Formula  Symmetry  Case  Method  Remark  Result
Cr<sub>2</sub>S<sub>3</sub>Se  P3m1  -  PBEsol+DMFT  -  long-time d-shell moment in the paramagnet (maximum over sites) 0.132 μ_B; largest equal-time local magnetic moment of any d shell 1.952 μ_B
barium nickel sulfide (Ba<sub>6</sub>Ni<sub>5</sub>S<sub>15</sub>)  R32  -  PBEsol+DMFT  -  long-time d-shell moment in the paramagnet (maximum over sites) 0.265 μ_B; largest equal-time local magnetic moment of any d shell 1.079 μ_B; quasiparticle mass renormalization 1.196
iridium copper nitride (IrCuN<sub>4</sub>)  Cmmm  -  PBEsol+DMFT  doubtful: the run may have ended in a false, metastable or unconverged electronic or spin state  long-time d-shell moment in the paramagnet (maximum over sites) 0.014 μ_B; largest equal-time local magnetic moment of any d shell 0.654 μ_B; quasiparticle mass renormalization 1.005
Ta-Mo-Co compound Ta<sub>6</sub>MoCo<sub>5</sub>  Immm  -  PBEsol+DMFT  not the ground state  long-time d-shell moment in the paramagnet (maximum over sites) 0.904 μ_B; largest equal-time local magnetic moment of any d shell 1.653 μ_B; quasiparticle mass renormalization 2.230
rubidium chromium sulfide (RbCr<sub>5</sub>S<sub>8</sub>)  C2/m  +0.5% biaxial strain in the (001) plane  PBEsol+DMFT  -  long-time d-shell moment in the paramagnet (maximum over sites) 3.073 μ_B; largest equal-time local magnetic moment of any d shell 3.292 μ_B
Mo2C  P-31m  -  PBEsol+DMFT  -  long-time d-shell moment in the paramagnet (maximum over sites) 0.063 μ_B; largest equal-time local magnetic moment of any d shell 1.747 μ_B; quasiparticle mass renormalization 1.105
tantalum vanadium germanide (TaVGe)  Imma  -2.4% uniaxial strain along [100]  PBEsol+DMFT  -  long-time d-shell moment in the paramagnet (maximum over sites) 0.205 μ_B; largest equal-time local magnetic moment of any d shell 1.836 μ_B; quasiparticle mass renormalization 1.146
IrNi7  Fm-3m  +3% uniaxial strain along [001], other dimensions held  PBEsol+DMFT  -  long-time d-shell moment in the paramagnet (maximum over sites) 0.502 μ_B; largest equal-time local magnetic moment of any d shell 1.054 μ_B; quasiparticle mass renormalization 2.043
V-Pt-Zn compound VPt<sub>3</sub>Zn<sub>2</sub>  P4/mmm  -  PBEsol+DMFT  -  long-time d-shell moment in the paramagnet (maximum over sites) 0.494 μ_B; largest equal-time local magnetic moment of any d shell 1.986 μ_B; quasiparticle mass renormalization 1.287
hafnium titanium carbide (HfTi<sub>2</sub>C)  Cmmm  -  PBEsol+DMFT  -  long-time d-shell moment in the paramagnet (maximum over sites) 0.129 μ_B; largest equal-time local magnetic moment of any d shell 1.590 μ_B; quasiparticle mass renormalization 1.118
tetragonal MnFeZrGe₂  I4̄m2  external pressure of 1.5 GPa  PBEsol+DMFT  -  long-time d-shell moment in the paramagnet (maximum over sites) 2.564 μ_B; largest equal-time local magnetic moment of any d shell 2.944 μ_B
niobium disulfide (NbS<sub>2</sub>)  R-3m  -1.2% biaxial strain in the (0001) plane  PBEsol+DMFT  -  long-time d-shell moment in the paramagnet (maximum over sites) 0.138 μ_B; largest equal-time local magnetic moment of any d shell 1.675 μ_B; quasiparticle mass renormalization 1.105
CoAu2In2  P3m1  -  PBEsol+DMFT  -  long-time d-shell moment in the paramagnet (maximum over sites) 0.684 μ_B; largest equal-time local magnetic moment of any d shell 1.508 μ_B; quasiparticle mass renormalization 1.794
Nb-Au compound NbAu<sub>2</sub>  P6/mmm  -  PBEsol+DMFT  -  long-time d-shell moment in the paramagnet (maximum over sites) 0.058 μ_B; largest equal-time local magnetic moment of any d shell 1.769 μ_B; quasiparticle mass renormalization 1.112
BaVNiP2  I-4m2  +1% biaxial strain in the (001) plane  PBEsol+DMFT  -  long-time d-shell moment in the paramagnet (maximum over sites) 0.773 μ_B; largest equal-time local magnetic moment of any d shell 2.001 μ_B; quasiparticle mass renormalization 1.705
niobium indium oxide (Nb<sub>2</sub>InO<sub>6</sub>)  C2/m  at 16 GPa  PBEsol+DMFT  -  long-time d-shell moment in the paramagnet (maximum over sites) 0.252 μ_B; largest equal-time local magnetic moment of any d shell 1.410 μ_B; quasiparticle mass renormalization 1.270
Ni7Sn  Fm-3m  at 1.5 GPa  PBEsol+DMFT  -  long-time d-shell moment in the paramagnet (maximum over sites) 0.292 μ_B; largest equal-time local magnetic moment of any d shell 1.050 μ_B; quasiparticle mass renormalization 2.033
Fe3CoMn2  C2/m  -0.8% biaxial strain in the (001) plane  PBEsol+DMFT  -  long-time d-shell moment in the paramagnet (maximum over sites) 0.852 μ_B; largest equal-time local magnetic moment of any d shell 2.228 μ_B; quasiparticle mass renormalization 1.944
potassium nickel cobalt hydride (K₂NiCoH₆)  P3̄m1, #164  -  PBEsol+DMFT  -  long-time d-shell moment in the paramagnet (maximum over sites) 0.662 μ_B; largest equal-time local magnetic moment of any d shell 1.219 μ_B
Ti2NbMoSe8  Cm  +1.5% biaxial strain in the (100) plane, other dimensions held  PBEsol+DMFT  -  long-time d-shell moment in the paramagnet (maximum over sites) 0.466 μ_B; largest equal-time local magnetic moment of any d shell 1.853 μ_B; quasiparticle mass renormalization 1.269
strontium manganese tungsten oxide (Sr₂MnWO₆)  P2₁/c, #14  -  PBEsol+DMFT  not the ground state  long-time d-shell moment in the paramagnet (maximum over sites) 4.797 μ_B; largest equal-time local magnetic moment of any d shell 4.818 μ_B
Cs2FeF5  P4/mmm  -  PBEsol+DMFT  -  long-time d-shell moment in the paramagnet (maximum over sites) 4.801 μ_B; largest equal-time local magnetic moment of any d shell 4.820 μ_B
CaMgCo4  F-43m  -  PBEsol+DMFT  -  long-time d-shell moment in the paramagnet (maximum over sites) 0.689 μ_B; largest equal-time local magnetic moment of any d shell 1.515 μ_B; quasiparticle mass renormalization 2.371
MnPt2Co3  C2/m  -  PBEsol+DMFT  -  long-time d-shell moment in the paramagnet (maximum over sites) 3.226 μ_B; largest equal-time local magnetic moment of any d shell 3.480 μ_B
TiZrCN  P4mm  -  PBEsol+DMFT  -  long-time d-shell moment in the paramagnet (maximum over sites) 0.074 μ_B; largest equal-time local magnetic moment of any d shell 1.493 μ_B; quasiparticle mass renormalization 1.105
Mn-Fe-Pt-Co compound MnFePtCo  Imm2  -1.2% uniaxial strain along [100]  PBEsol+DMFT  -  long-time d-shell moment in the paramagnet (maximum over sites) 2.646 μ_B; largest equal-time local magnetic moment of any d shell 3.108 μ_B
Co-Pt-Ni compound Co<sub>4</sub>Pt<sub>5</sub>Ni  P2/m  -  PBEsol+DMFT  -  long-time d-shell moment in the paramagnet (maximum over sites) 1.252 μ_B; largest equal-time local magnetic moment of any d shell 1.793 μ_B; quasiparticle mass renormalization 2.620
LaCo  P63/mmc  +1% biaxial strain in the (0001) plane  PBEsol+DMFT  -  long-time d-shell moment in the paramagnet (maximum over sites) 0.456 μ_B; largest equal-time local magnetic moment of any d shell 1.480 μ_B; quasiparticle mass renormalization 1.790
Mn-Pt-Ni compound Mn<sub>3</sub>Pt<sub>4</sub>Ni  Cmmm  -  PBEsol+DMFT  -  long-time d-shell moment in the paramagnet (maximum over sites) 3.759 μ_B; largest equal-time local magnetic moment of any d shell 3.891 μ_B
vanadium tungsten tantalum carbide (VWTa<sub>2</sub>C<sub>4</sub>)  R-3m  -  PBEsol+DMFT  -  long-time d-shell moment in the paramagnet (maximum over sites) 0.189 μ_B; largest equal-time local magnetic moment of any d shell 1.774 μ_B; quasiparticle mass renormalization 1.099
barium magnesium nickel phosphide (BaMgNi<sub>5</sub>P<sub>2</sub>)  P4/mmm  -  PBEsol+DMFT  -  long-time d-shell moment in the paramagnet (maximum over sites) 0.103 μ_B; largest equal-time local magnetic moment of any d shell 0.972 μ_B; quasiparticle mass renormalization 1.371
PbMnZnF6  P312  -  PBEsol+DMFT  -  long-time d-shell moment in the paramagnet (maximum over sites) 4.917 μ_B; largest equal-time local magnetic moment of any d shell 4.925 μ_B